Simulation summary

r²SCAN run on low-density amorphous structure of InGaZnO₄ at 5.24 grams per cubic centimetre, O atom (neighbours In at 2.13 Å (which has 5 O), In at 2.16 Å (5 O), In at 2.17 Å (4 O), In at 2.23 Å (6 O); 3.47 Å from the defect) at an O vacancy (charge +1; the missing O was bonded to 1 In and 2 Zn; nearest metals Zn at 2.0 Å, In at 2.2 Å, Zn at 2.9 Å, Ga at 3.1 Å and Ga at 3.3 Å) (remark: a learned potential made the glass; it may ionize in a larger cell; this form is never the stable one in HSE06) finished: integrated s spin density within the atom's PAW sphere = 0.010 electrons, atomic p spin population (PAW sphere) = 0.022 electrons